Calculated properties

r2SCAN+D3(BJ) predicts that C_Se in beta-InSe (1 in 16) has a lattice constant a of 4.010 Å, a lattice constant c of 16.73 Å, a mean distance from the doped site to its 3 nearest neighbours of 2.168 Å and a change in volume per atom of -2.294 %. r2SCAN gives Cd_Mn in VCr2Mn in I4/mmm (1 in 8) a lattice constant a of 4.050 Å, a lattice constant c of 11.47 Å, a mean distance from the doped site to its 8 nearest neighbours of 2.575 Å and a change in volume per atom of 2.457 %.